First-principles data

formula & space group & case & theory & calculated band gap [eV] \\
\hline
Mg$_3$Pd$_2$Ag$_3$ intermetallic & P-62m, hexagonal & (10-10) facet, film 6.3 angstroms in thickness & HSE & 0.00 \\